We ran PET-MAD-S 1.6 (machine-learned potential) on PbSn5C6 [P3m1] and found that its c44 is 68.71 GPa, its Poisson's ratio νH in the Hill approximation is 0.227, its longitudinal sound speed in the polycrystalline material is 5.570 km/s, its vt (polycrystal) is 3.312 km/s and its Debye temperature ΘD from the average sound velocity is 429.3 K.